| crystal | system | theory | ionization potential [eV] |
|---|---|---|---|
| AsP₂Si₃ | nanosheet | PBE | 5.7 |